{"compound": "HCOOH* dissociation to CHOH* and O* on Rh(211) with 1.7 preadsorbed methylcyclopentadienyl groups per nm²", "system": "1.78 nm² of surface per periodic cell", "method": "rev-vdW-DF2", "remark": "the layer has a lower arrangement that the search missed", "O-C distance in the transition state (breaking bond) [Å]": 2.04, "magnitude of the transition state's imaginary frequency (rigid slab) [cm-1]": 326, "net Bader charge on the adsorbate in the transition state [e]": -0.61, "zero-point correction to the forward barrier [eV]": -0.04}
{"compound": "the reaction HCOOH* → CHOH* + O* on Ru(10-15) precovered with 0.6 cymene per nm²", "system": "1.69 nm² cell, cymene: p-cymene", "method": "rev-vdW-DF2", "remark": "the barrier may be far too high, as the path may not begin at the reactant's lowest pose; the search may have missed a lower arrangement of the layer", "O-C distance in the transition state (breaking bond) [Å]": 1.91, "magnitude of the transition state's imaginary frequency (rigid slab) [cm-1]": 298, "net Bader charge on the adsorbate in the transition state [e]": -0.71, "zero-point correction to the forward barrier [eV]": -0.05}